First-principles data

Calculations on rhombohedral LiBa3RuO6 (R-3c, No. 167) with HSE06 hybrid DFT yield a calculated Eg of 2.91 eV.

With r2SCAN meta-GGA, we obtain for the (111) surface of cubic La2O3 (Ia-3) an ionization energy of 4.92 eV.